crystal  case  functional  remark  isotropic component of the ⁹¹Zr hyperfine tensor [MHz]
baddeleyite (ZrO<sub>2</sub>)  oxygen divacancy, charge -1, spin 1/2, on the O site with 4 Zr at a mean 2.21 Å and the O site with 4 Zr at a mean 2.21 Å, about Ci symmetry, nucleus: Zr with 7 O at 2.05 to 2.28 Å, 4.07 Å from the atom with the most spin, mean of 2 alike  r2SCAN on HSE06 geometries  hardly checked against measurements for such a metal; much of the isotropic part may be the PAW potential's error; the isotropic part is numerically unsure by about 3 MHz; the orbital term is left out, and may be large; the isotropic part lacks core polarization; in a test radical the isotropic part was over 25% off the all-electron value  -2.15